At the derived from HSE06, and from the study of self-trapping (r2SCAN, with the carrier's self-interaction removed), with any spin-orbit correction level, Ti2Y2O5S2 (space group I4/mmm) shows a calculated conduction band minimum relative to the small hole polaron level, with any spin-orbit correction to Eg of 1.35 eV. According to r²SCAN, GdNa2Cl5 (001) (space group Pnma) has an E_surf of 0.20 J/m². According to r²SCAN, Nb3SeS3 (space group P2_1/m) has a heat of formation of -1.24 eV/atom. At the r²SCAN level, PdRuZr4 (space group P4/mmm) shows a density ρ of 8.11 g/cm3, a decomposition energy (negative if stable) of 22 meV per atom, a cohesion energy of 5.99 eV/atom and a D(EF) of 0.83 per eV per atom. According to r²SCAN, LiMg3P3O11 (space group Pnma) has a shear modulus G of 56 GPa and a Young's modulus of 140 GPa. At the r²SCAN level, ZnLi2F4 (space group P4_122) shows a bulk modulus B0 of 67 GPa. According to r²SCAN, LaAuZn3 (space group Cmcm) has an average volume per atom of 20.0 Å3/atom. According to G0W0 from r2SCAN (with r2SCAN's spin-orbit coupling added), t-SnBaF4 has a calculated Eg^dir (G0W0+SOC) of 6.02 eV and a smallest vertical gap minus band gap by single-shot GW including spin-orbit effects of 0.00 eV. At the r²SCAN level, Al4Co5Tc (space group P4/mmm) shows an average volume per atom of 11.8 Å3/atom. According to r²SCAN, GaMg3N (space group Pm-3m) has a heat of formation of -0.45 eV/atom. According to r2SCAN+rVV10, InKTe2 (space group I4/mcm) (spin-restricted) has a density ρ of 5.01 g/cm3 and a cohesion energy of 3.03 eV/atom. At the the study of a defect in DD-RSH-CAM (with r2SCAN's lattice and size correction) level, arsenic replacing sulfur in HgAg2SiSeS3 (space group Cm) shows a DD-RSH-CAM donor ionization energy of 1.32 eV, an acceptor charge transition level (CTL) of the defect above EV in DD-RSH-CAM of 1.01 eV and a distance of the deepest charge transition level from the closer band edge, calculated with DD-RSH-CAM of 0.69 eV. According to HSE06, as a correction to r2SCAN+rVV10, K3TaO8 (101) (space group I-42m) (remark: about 1.8 eV more on a face of like energy) has an ionization energy I from DFT-HSE06 of 5.37 eV and a depth of the HSE06 conduction band minimum below the vacuum level of -0.16 eV. At the the study of doping limits (r2SCAN, against HSE06's band edges) level, calcite-type ScBO3 (space group R-3c) shows a p-type pinning level E_pin − E_VBM of 0.77 eV. According to r²SCAN, GaTi4Si7 (106) (space group I-4m2) has an E_surf of 1.88 J/m². At the r2SCAN+rVV10 level, MgGa(HPO4)(PO4)·2H2O (space group P2_1) shows a calculated VBM–CBM gap of 5.28 eV. At the r²SCAN level, Al2Cu9La3 (space group Immm) shows a net magnetization of 0.00 μB per atom. At the r²SCAN level, Rh15Mn16MoSi16 (space group Cm) shows an average volume per atom of 13.9 Å3/atom. According to r²SCAN, the (100) surface of Mg3NiRh2 (space group Cmmm) (no spin) has an E_surf of 1.64 J/m². According to r²SCAN, an interstitial hydrogen atom in HgMg11La (space group C2/m) has an interstitial hydrogen binding energy of 0.22 eV, an excess volume of the cell with one added H atom over the pristine cell of 1.2 Å^3 and a total magnetic moment of the cell with one extra H atom relative to the pristine cell of 0.00 Bohr magnetons. At the HSE06 level, Ca2SrP2 (space group P-3m1) shows a calculated VBM–CBM gap of 2.32 eV. According to r2SCAN+rVV10, La4Pt3Te (space group Cmcm) has an average volume per atom of 27.2 Å3/atom. According to r²SCAN, a neutral oxygen vacancy in Sn2HfO6 (space group Pbcn) (O-rich) has a formation energy E_f of 4.43 eV. At the r²SCAN level, Hf3Te4 (11-20) (space group P6_3/m) shows a work function Φ of 3.99 eV. At the r²SCAN level, interstitial He in NbNi9Sn2 (space group P4/mmm) shows an interstitial helium binding energy of -4.16 eV, an excess volume of the cell with one added He atom over the pristine cell of 10.3 Å^3 and a total magnetic moment of the cell with one extra He atom relative to the pristine cell of 0.00 Bohr magnetons. At the r2SCAN+U, scaled to measurement level, SnCa2Br6 (space group R-3m) shows an Eem(Mn²⁺) from r²SCAN+U of 2.05 eV. According to r2SCAN+rVV10, Ga3SiCN3 (space group Pmn2_1) has a heat of formation of -0.63 eV/atom. At the r²SCAN level, Hf3N (0001) (space group R-3c) shows an E_surf of 2.33 J/m². According to r²SCAN, TiHf16Zn15O48 (space group P1) has a bulk modulus B0 of 198 GPa. According to LDA, Zn2Sn2Sb3P (space group C2) (compare: elements) has a V0 (LDA) of 27.71 Å3/atom and a LDA formation energy of -0.039 eV/atom. According to r²SCAN, Ti2BeSi2 (space group C2/m) has a shear modulus G of 109 GPa and a Young's modulus of 263 GPa. According to r2SCAN+U, SrNi2As2O8 (space group R-3) has a max. atomic moment of 1.71 Bohr magnetons, a saturation magnetic polarisation Js of 0.00 T and a magnetic energy difference ΔE = E_other − EFM (lowest-energy other order) of -4 meV per magnetic atom.